According to DFT-r2SCAN, orthorhombic CuPtB (Fddd, No. 70) has a ρ of 11.81 g/cm³, an atomisation energy per atom of 5.32 eV/atom and a N(E_F) of 0.12 per eV per atom.
At the DFT-r2SCAN level, orthorhombic Ta₃Ba₂KO₁₀ (Amm2, No. 38) shows a ρ of 7.28 g/cm³ and an atomisation energy per atom of 6.73 eV/atom.
At the r2SCAN+rVV10 level, tetragonal HfSr₂GeO₆ (P4/mbm, No. 127) shows a ρ of 7.09 g/cm³, an energy relative to competing phases of 39 meV atom⁻¹ and an atomisation energy per atom of 6.29 eV/atom.
At the DFT-PBEsol level, PaPtGa (P-62m) shows a ρ of 14.29 g/cm³ and a N(E_F) of 1.37 per eV per atom.